The etch step (*Si)GeCl3 → *SiCl + GeCl2(g) (GeCl2 leaving; once the site has reacted with 2 Cl2) on Cl/Si0.5Ge0.5(100)-(2×1) at a coverage of one Cl on each dimer atom (at the Ge that starts bonded to Cl at 2.18, Cl at 2.18, Cl at 2.20, Cl at 2.77 and Si at 2.53 Å, whose 2.18 Å bond breaks, whose 2.53 Å bond breaks, 1.22 nm² cell) was studied in rev-vdW-DF2//r2SCAN+rVV10 (remark: r2SCAN+rVV10 missed its lab check on barriers; a lower path may exist; includes the strain of a crowded layer; one random arrangement of the alloy), where its activation energy equals 0.28 eV.

Ru at the Σ19 (331)[1-10] symmetric tilt grain boundary in fcc Cu (0.9 solute atoms per nm²) was studied in PBEsol (remark: the same calculation in r2SCAN missed its lab check), where its solute segregation energy from its most stable site in bulk Cu to the most favourable segregation site (negative for exothermic segregation) equals -0.12 eV.

the Ge-Ge bond oxidation of Ge(GeH3)3-GeH3 (germanium cluster model) by H2O2 with HF in aqueous solution (3 extra explicit H2O, preassociated etchant at 1 mol/L, concerted oxidation) was studied in ωB97M-V/SMD//B3LYP-D4 (remark: this method missed its lab check; B3LYP-D4 and ωB97M-V disagree, so the saddle may be misplaced; probably too high, as this functional overestimates saddles with a long O-O bond; ωB97M-V's barriers for Ge and SiGe are far above those from measured etch rates), where its Gibbs free energy barrier at 25 °C (largest rise from the reactants or any preceding minimum) equals 165.2 kJ mol⁻¹ and its per-bond log10 TST rate (rate in s⁻¹) for 1 M preassociated etchant at T = 25 °C equals -16.2.

Within r²SCAN, a V_O+NH defect near the interface of an Al2O3 layer on Si(001) (in amorphous Al2O3, 0.2 Å from interface 1, where the upper (001) face of Si meets Al2O3) (remark: one site in one model; shallow levels aren't counted) is found to have a stable charge q for EV ≤ EF ≤ EC of Si of 0.00 e.